{"compound": "AlBaSi", "space_group": "P-6m2, #187", "system": "-0.5% biaxial strain parallel to (0001)", "method": "AM05", "lowest optical phonon at the zone centre (negative if imaginary) [cm⁻¹]": 110.3}
{"compound": "AlB2GaN4", "space_group": "P-42m, #111", "method": "DFT-LDA", "lowest optical phonon at the zone centre (negative if imaginary) [cm⁻¹]": 278.0}